2H-WSe₂ (P63/mmc) with a substitutional Br_Se density of 3.2×10²⁰ cm⁻³ (1% of the Se sublattice), bulk layered crystal, periodic array of neutral dopants, at the undoped r2SCAN+rVV10 lattice, no spin-orbit coupling by r2SCAN on r2SCAN+rVV10 geometries (remark: not checked against measurements; one dopant per cell can't show mixed charge states) -> number of free electrons per dopant atom 1
single-silanol-terminated (101) surface of α-cristobalite SiO₂ with a hydroxyl density of 4.9 nm⁻², etch step (*O)2HfF2 + HF(g) → (*O)HfF3 + *OH (HF breaking the Hf-O back bond; once the site has reacted with 1 HF; Hf in place of the reacting Si atom; the site also has a dative bond to *OH), 1.63 nm² cell by HSE06-D3(BJ)//r2SCAN+rVV10 (remark: not checked against measurements; the path runs on past a lower adduct) -> reaction energy from separated reactants to product -0.44 eV
reactant adduct in the vapor-phase protolysis step TaH₃F₂ + H₂ → TaH₄F + HF, singlet by ωB97X-D3(BJ) -> Ta–F distance (bond broken in the reaction) 1.86 Å, Mayer bond order (MBO) of the Ta–F bond cleaved during the reaction 1.06, scissile H–H bond distance 0.77 Å, MBO(H–H), bond broken by the reaction 0.88, Ta–H separation for the bond created by the reaction 2.43 Å, MBO(Ta–H) for the bond formed during the reaction 0.10
N-decorated V_O near the interface between amorphous Al₂O₃ and monolayer WSe₂, 1.7 Å into the amorphous Al2O3 from interface 1 by HSE06+D3(BJ) (remark: one site in one model) -> total spin magnetic moment (q = -1) 0.00 Bohr magnetons, N–Al bond length, the shortest bond of the N atom, in charge state -1 1.750 Å, IAO partial charge on N (charge state -1) -1.16 e
tantalum carbide in Fm-3m, #225, isolated 0.45 nm thick (100) slab, 2 atomic layers, 300 K, current along [011] by DFT (r2SCAN) (remark: not checked against measurements) -> ballistic conductance per unit width 6.15 G₀/nm, Sharvin conductance per unit area 1.07 ×10¹⁵ S/m², conductance per unit cross section relative to bulk in the ballistic limit 0.994, electrical conductivity normalized to the bulk value for the same constant relaxation time 0.811
the reaction HfCp2Cl2* → HfCp2Cl* + Cl* on Si-terminated HfSi(210) (axes b < c < a) by RPBE//rev-vdW-DF2 (remark: the top lies below the separated reactants or products) -> E_a from the adsorbed reactant 0.11 eV, transition-state energy referenced to the vapour-phase reactant -0.10 eV
InNi₂Lu₂ in Cmmm, #65, (100) top surface, current along [001], single crystal with fully diffuse surfaces, with the a axis shorter than b by r2SCAN + a Boltzmann size-effect model (remark: not checked against measurements; its bulk resistivity comes from a calculation that missed its lab check) -> ρ_film (5 nm, 295 K) 17.2 micro-ohm cm, ρ_film (10 nm, 295 K) 15.0 micro-ohm cm, ρ_film (20 nm, 295 K) 13.7 micro-ohm cm
indium gallium oxide (amorphous, 3 In per 1 Ga), In atom (bonded to 5 O and 1 H; to 6 O without the defect; 2.03 Å from the defect) at an O vacancy holding one H (charge -1; as H on metal; the missing O was bonded to 3 In and 1 Ga; nearest metals In at 1.9 Å, In at 2.0 Å, Ga at 2.1 Å, In at 2.7 Å and Ga at 3.7 Å) by DFT (r2SCAN) (remark: such values missed their lab check, which had only other elements; a learned potential made the glass; it may ionize in a larger cell; metals trap two of the electrons, and in HSE06 such forms are almost never as stable as charge +1) -> ¹¹⁵In NQCC (C_Q) -263 MHz, EFG tensor asymmetry 0.61
indium zinc oxide (amorphous, 1 In per 2 Zn), O atom (bonded to 1 In and 3 Zn; 3.38 Å from the defect) at interstitial H (charge +1; as a hydroxyl; nearest metals Zn at 2.3 Å, Zn at 2.4 Å, Zn at 2.5 Å, In at 2.6 Å and Zn at 2.7 Å) by HSE06 on r2SCAN geometries (remark: such values missed their lab check; a learned potential made the glass; includes a lasting rearrangement of the glass) -> ¹⁷O quadrupole coupling constant (C_Q) 2.54 MHz
IGZO in P2/m, #10, Ga-site vacancy paired with Hf substituting for In, with its cations ordered, on the In site with 6 O neighbours at a mean 2.19 Å, net spin 0 μB at charge +2 and 1 μB at charge +1, in a metastable form at charge +2 and +1 by HSE06 + one-dimensional multiphonon theory (remark: the same atoms are lower as another defect; the spin is unsure; may be a broken-symmetry spin state; the carrier changes its orbital on the way; from an extrapolated curve; such values missed their lab check badly, and real capture can be far faster) -> direct multiphonon-emission cross section for valence-band hole capture at 300 K, q = +1 1.7e-18 cm², direct multiphonon-emission cross section for valence-band hole capture at 150 K, q = +1 1.8e-19 cm², direct multiphonon-emission cross section for valence-band hole capture at 450 K, q = +1 4.5e-18 cm², C_p (300 K, direct multiphonon capture, defect charge q = +1 before capture) 1.4e-11 cm³/s, E_a of the hole-capture cross-section σ_p(T) around 300 K (initial charge state q = +1) 0.07 eV
bixbyite In2O3 in Ia-3, Ga on In's site next to Si on In's site, charge +1, C1 symmetry, local vibrational mode: the 4th highest of 4 found about its light atoms by DFT (r2SCAN) (remark: its lab check passed, but had no case like this) -> harmonic frequency 694 1/cm, harmonic LVM frequency ω with ³⁰Si instead of ²⁸Si as the defect Si atom 690 1/cm
N on As's site with added H near the interface of Al2O3 on As-terminated In0.5Ga0.5As(001), 3.8 Å into the In0.5Ga0.5As from interface 1, the upper As-terminated (001) face of In0.5Ga0.5As against Al2O3 by hybrid DFT (HSE06) (remark: one site in one model; not checked against measurements) -> binding energy of H relative to a free H atom (positive if bound), charge state 0 before and after binding 2.53 eV, H binding energy E_b (free-atom reference, E_F at the In₀.₅Ga₀.₅As VBM, positive = bound) 3.28 eV, energy gain on capture of a neutral H atom from vacuum (Fermi level at the centre of the In₀.₅Ga₀.₅As gap, positive if exothermic) 3.02 eV, binding energy relative to an isolated H atom with the Fermi level at the conduction band minimum of In₀.₅Ga₀.₅As (positive = bound) 2.76 eV